According to DFT (PBE), LaPtAu (C2/m) has a net magnetization of 0.00 μB per atom.
At the PBE0 level, Mg5B6O14 (C2/c, No. 15) shows a net magnetization of 0.00 μB per atom.
At the r2SCAN meta-GGA level, Ag3Pd5O12 (Immm, No. 71) shows a net magnetization of 0.04 μB per atom.
At the r2SCAN meta-GGA level, KCuHfTe3 (P21/m) shows a net magnetization of 0.00 μB per atom.
According to r2SCAN+D3, GdSI (P21/c) has a net magnetization of 0.00 μB per atom.
According to r2SCAN+rVV10, manganese tribromide (R-3c, No. 167) has a net magnetization of 1.00 μB per atom.
According to r2SCAN meta-GGA, Zr3V2GaAl3 (P63/mcm, No. 193) has a net magnetization of 0.00 μB per atom.
According to r2SCAN meta-GGA, PbCuIO6 (P312) has a net magnetization of 0.00 μB per atom.
According to r2SCAN meta-GGA, PaUIr2 (F-43m, No. 216) has a net magnetization of 0.26 μB per atom.
According to r2SCAN+U+rVV10, Ca4FeO5 (R-3m, No. 166) has a net magnetization of 0.00 μB per atom.
At the HSE06 hybrid DFT level, YThTaO6 (P1, No. 1) shows a net magnetization of 0.00 μB per atom.
At the r2SCAN meta-GGA level, half-Heusler VRuSb shows a net magnetization of 0.00 μB per atom.
At the DFT (PBE) level, MgMn3Co3P4 (P-6m2, No. 187) shows a net magnetization of 0.00 μB per atom.
At the r2SCANh level, Bi2MoO6 (Pca21, No. 29) shows a net magnetization of 0.00 μB per atom.
At the r2SCAN meta-GGA level, KSi3O5N (P21, No. 4) shows a net magnetization of 0.00 μB per atom.
At the PBE+U level, CsVF3 (P63/mmc, No. 194) shows a net magnetization of 0.00 μB per atom.
At the r2SCAN meta-GGA level, ScNiAs (P63mc) shows a net magnetization of 0.00 μB per atom.
At the r2SCAN meta-GGA level, K2Na4Ir2O7 (C2/m, No. 12) shows a net magnetization of 0.00 μB per atom.
According to r2SCAN meta-GGA, SrMgSn (Pnma, No. 62) has a net magnetization of 0.00 μB per atom.
According to r2SCAN+rVV10, BeCN2 (P3221, No. 154) has a net magnetization of 0.00 μB per atom.
According to r2SCAN+U, CaMn6O12 (P-1, No. 2) (remark: the magnetic order is undecided) has a net magnetization of 1.05 μB per atom.
According to r2SCAN+rVV10, Cd3SnAs2Te2 (Pmc21) has a net magnetization of 0.00 μB per atom.
At the HSE06 hybrid DFT level, CsCdAuS2 (Cmme, No. 67) shows a net magnetization of 0.00 μB per atom.
At the r2SCAN meta-GGA level, sodium fluorotitanate (P-31c, No. 163) shows a net magnetization of 0.00 μB per atom.
According to r2SCAN meta-GGA, NbRu2Zn (P4/mmm) has a net magnetization of 0.00 μB per atom.
According to DFT (PBE), Ga3O3(PO4) (R3m, No. 160) has a net magnetization of 0.00 μB per atom.
According to DFT (PBE), anti-Ruddlesden-Popper Sr4P2O has a net magnetization of 0.00 μB per atom.
According to r2SCAN meta-GGA, Rb4Sn9 (I4mm) has a net magnetization of 0.00 μB per atom.
According to r2SCAN meta-GGA, Dy4Te3S4 (C2/m, No. 12) (remark: 4f moments left out) has a net magnetization of 0.00 μB per atom.
At the r2SCAN+rVV10 level, CsLaI3 (P63/mmc, No. 194) shows a net magnetization of 0.00 μB per atom.
At the r2SCAN meta-GGA level, ZrSnF6 (R-3, No. 148) shows a net magnetization of 0.00 μB per atom.
At the r2SCAN+rVV10 level, LiCrTe2 (P-3m1, No. 164) shows a net magnetization of 0.00 μB per atom.